First-principles data

HSE06 gives a thin film exposing the (110) face of Fe5CoNi4 (film thickness ca. 8 Å, Miller indices {310} in the underlying tetragonal lattice, Pt substitution at the outermost Fe positions) (remark: doubtful: the cells may be in different spin or electronic states, so their differences needn't come from the stated change) a density of states within about 0.2 eV of the Fermi level of 0.252 states/eV per atom and a spin polarisation near the Fermi level of -19.84 %.

PBEsol gives the (10-10) face of Mg3Y2Cu in P63/mmc (5.1 Å thick layer) (remark: doubtful) a density of states within about 0.2 eV of the Fermi level of 1.112 states/eV per atom.